A neutral Zn vacancy in HfRhPtZn (space group I-4m2) (32-atom cell, from the pure elements) was studied in HSE06 (remark: doubtful: it includes the strain energy of another functional's geometry), where its formation enthalpy equals 2.0 eV.

A neutral scandium monovacancy (12-fold site) in P2 Ru1 Sc6 (space group P31m, no. 157) (27-atom cell, μ$_i$ = μ$_i$(pure element)) was studied in r²SCAN+D3(BJ)-ATM, where its formation enthalpy equals 1.6 eV.

A neutral C interstitial in Co8Ge (space group I4/mmm) (27-atom cell, Ge-rich) was studied in MACE-MPA-0 (machine-learned potential), where its formation enthalpy equals 0.8 eV.

A neutral zinc monovacancy (site 3 of 3) in Hg1 Mg2 S6 Zn3 (space group Cm, no. 8) (36-atom cell, μ$_i$ = μ$_i$(pure element)) was studied in LDA (remark: doubtful: it includes the strain energy of another functional's geometry), where its formation enthalpy equals 3.9 eV.

Within r2SCAN, a neutral tellurium monovacancy (next to 1 Cd and 3 Zn) in Cd1 Mg2 Te4 Zn1 (space group R3m, no. 160) (32-atom cell, μ$_i$ = μ$_i$(pure element)) is found to have a formation enthalpy of 3.0 eV.

Within BEEF-vdW, a neutral Mo vacancy (site 1 of 2) in TaW3Mo2N6 (space group Cm) (36-atom cell, from the pure elements) (remark: doubtful: it includes the strain energy of another functional's geometry) is found to have a formation enthalpy of -2.3 eV.

Within optB86b-vdW, a neutral interstitial boron atom in Cu9 Ni1 Pt2 (space group Cmmm, no. 65) (24-atom cell, μ$_i$ = μ$_i$(pure element)) (remark: doubtful: it includes the strain energy of another functional's geometry) is found to have a formation enthalpy of 0.5 eV.

A neutral selenium monovacancy in Se1 Sr3 Te2 (space group P$\bar{3}$m1, no. 164) (24-atom cell, μ$_i$ = μ$_i$(pure element)) was studied in r2SCAN, where its formation enthalpy equals 5.2 eV.

Within rSCAN, a neutral W vacancy in HfWCr4 (space group F-43m) (24-atom cell, from the pure elements) (remark: doubtful: it includes the strain energy of another functional's geometry) is found to have a formation enthalpy of 4.5 eV.

A neutral Sn-on-Si antisite (site 5 of 6) in SnSi6 (space group C2/m) (42-atom cell, Sn-rich) was studied in r2SCAN, where its formation enthalpy equals 0.5 eV.

Within r²SCAN+rVV10, a neutral cobalt monovacancy (next to 8 Co, 2 Ta and 2 Ti) in Co12 Nb1 Ta1 Ti2 (space group P4/mmm, no. 123) (32-atom cell, μ$_i$ = μ$_i$(pure element)) (remark: doubtful: the cells may be in different spin or electronic states, so their differences needn't come from the stated change) is found to have a formation enthalpy of 0.5 eV.

Within r2SCAN, a neutral Sn vacancy (site 4 of 4) in Sn8GeSi7 (space group P-4) (32-atom cell, from the pure elements) is found to have a formation enthalpy of 2.0 eV.

Within r2SCAN, a neutral gallium monovacancy in Ga2 N1 Ti6 (space group P4/mmm, no. 123) (36-atom cell, μ$_i$ = μ$_i$(pure element)) is found to have a formation enthalpy of 3.5 eV.

Within r2SCAN, neutral antisite cobalt on the rhodium sublattice (next to 2 Co and 10 Rh) in Co1 Rh7 (space group Fm$\bar{3}$m, no. 225) (32-atom simulation cell, Rh-rich chemical potentials) (remark: not the ground state) is found to have a formation enthalpy of 0.2 eV.

Within MACE-MPA-0 (machine-learned potential), a neutral sodium monovacancy (site 2 of 2) in La1 Na2 Se4 Y1 (space group P2/m, no. 10) (32-atom cell, μ$_i$ = μ$_i$(pure element)) is found to have a formation enthalpy of 2.0 eV.

A neutral aluminum monovacancy (11-fold site) in Ag2 Al8 Cu3 (space group Cmmm, no. 65) (26-atom cell, μ$_i$ = μ$_i$(pure element)) was studied in rMS-RPBEl (remark: doubtful: it includes the strain energy of another functional's geometry), where its formation enthalpy equals 0.5 eV.

Within LDA, a neutral S interstitial in Pb6SSeTe4 (space group P1) (36-atom cell, from the pure elements) (remark: doubtful: it includes the strain energy of another functional's geometry) is found to have a formation enthalpy of 0.3 eV.

A neutral silver monovacancy in Ag1 O6 V2 (space group P$\bar{1}$, no. 2) (36-atom cell, μ$_i$ = μ$_i$(pure element)) was studied in MS1 (remark: doubtful: it includes the strain energy of another functional's geometry), where its formation enthalpy equals 1.9 eV.

A neutral Te-on-S antisite (site 2 of 2) in Mo4S2Se3Te3 (space group P1) (24-atom cell, from the pure elements) was studied in HSE06 (remark: doubtful: it includes the strain energy of another functional's geometry), where its formation enthalpy equals 1.0 eV.

A neutral W vacancy (next to 4 Mo and 4 W) in W3Mo (space group Fm-3m) (32-atom cell, Mo-rich) was studied in r2SCAN (remark: doubtful), where its formation enthalpy equals 3.3 eV.

A neutral La vacancy (site 3 of 5) in La14YAl (space group P4/mmm) (32-atom cell, from the pure elements) was studied in r2SCAN, where its formation enthalpy equals 1.4 eV.

Within HSE06, a neutral Ta vacancy in FeTa2O6 (space group C2/m) (36-atom cell, from the pure elements) (remark: doubtful: it includes the strain energy of another functional's geometry) is found to have a formation enthalpy of 9.9 eV.

Within LDA, neutral antisite germanium on the tellurium sublattice (site 2 of 3) in Ge4 Se1 Te3 (space group Cm, no. 8) (32-atom cell, μ$_i$ = μ$_i$(pure element)) (remark: doubtful: it includes the strain energy of another functional's geometry) is found to have a formation enthalpy of 1.3 eV.

Within PBEsol, neutral antisite zinc on the nickel sublattice (site 2 of 2) in Ni6 Sn1 Zn1 (space group P$\bar{6}$m2, no. 187) (24-atom cell, μ$_i$ = μ$_i$(pure element)) is found to have a formation enthalpy of -0.3 eV.

Within LDA, a neutral S vacancy (site 8 of 8) in Hf2ZrTiS8 (space group P3m1) (36-atom cell, from the pure elements) (remark: doubtful: it includes the strain energy of another functional's geometry) is found to have a formation enthalpy of 4.0 eV.

A neutral S vacancy (next to 1 S) in a sheet of AsS2 (30-atom cell, S-rich) was studied in vdW-DF2 (remark: doubtful: it includes the strain energy of another functional's geometry), where its formation enthalpy equals 0.3 eV.

A neutral Si vacancy in SrCaSiO4 (space group P21/m) (28-atom cell, from the pure elements) was studied in r2SCAN, where its formation enthalpy equals 12.0 eV.

Within r2SCAN, a neutral cadmium monovacancy (site 2 of 4) in Cd4 S3 Se1 (space group P3m1, no. 156) (32-atom cell, μ$_i$ = μ$_i$(pure element)) is found to have a formation enthalpy of 3.9 eV.

Within PBEsol, a neutral nickel monovacancy (site 1 of 3) in Ca2 In1 Ni4 Sb3 (space group P$\bar{4}$m2, no. 115) (30-atom cell, μ$_i$ = μ$_i$(pure element)) is found to have a formation enthalpy of 0.4 eV.

Within PBEsol, a neutral scandium monovacancy (3-fold site) in Ge1 N2 Sc3 (space group P6$_3$/mmc, no. 194) (36-atom cell, μ$_i$ = μ$_i$(pure element)) is found to have a formation enthalpy of 4.4 eV.

Within vdW-DF2, a neutral aluminum monovacancy (9-fold site) in Al3 Cu3 Ir2 (space group P3m1, no. 156) (32-atom cell, μ$_i$ = μ$_i$(pure element)) (remark: doubtful: it includes the strain energy of another functional's geometry) is found to have a formation enthalpy of 0.7 eV.

A neutral selenium monovacancy (site 1 of 2) in Cr1 Rb1 Se2 (space group R3m, no. 160) (28-atom cell, μ$_i$ = μ$_i$(pure element)) was studied in SCAN+rVV10 (remark: doubtful: it includes the strain energy of another functional's geometry), where its formation enthalpy equals 3.3 eV.